Simulation summary

Formula  Case  Theory  Remark  Result
Al(CH3)2Cl adsorbed on (110)-oriented, Al/Ni-terminated NiAl after prior adsorption of 8.5 CO per nm²  supercell area of 0.94 nm²  optB88-vdW//rev-vdW-DF2  the same calculation in rev-vdW-DF2 missed its lab check on clean surfaces; it binds differently on the clean surface  coverage-induced change in adsorption energy from the clean surface (positive if weaker) 0.45 eV
hydroxylated α-cristobalite SiO2(101) (single silanols, 4.9 OH/nm²)  reaction O-SiH3* + NH2 → O-SiH2* + NH3 (hydrogen abstraction by a radical; following O-H* + SiH3(NiPr2) → O-SiH3* + HNiPr2; the grafted Si is bonded to one O of the surface), cell area 1.63 nm²  transition-state theory on HSE06-D3(BJ)//r2SCAN+rVV10 with a ωB97M-V cluster correction  not checked against measurements; depends by tenths of an eV on whether the radical is hydrogen-bonded; depends on whether the radical takes a hydrogen bond  log_10 k(300 °C) for barrier crossing by the adsorbed reactant (k in s⁻¹) 8.1; log_10 k(400 °C) for barrier crossing by the adsorbed reactant (k in s⁻¹) 8.6